SnSi5Ge8 [Cm]
functional: MACE-MPA-0 (machine-learned potential)
Hill-averaged shear modulus GH: 37.59 GPa
VRH-averaged elastic modulus E: 96.09 GPa
frequency of the highest optical mode at Γ in the computed cell: 331.3 cm⁻¹
ΔE_mix vs. C2/m Sn3Ge4 and C2/m Si3Ge4: 16.13 meV atom⁻¹
Poisson's ratio (Voigt–Reuss–Hill average): 0.278
Vickers hardness (empirical model): 5.676 GPa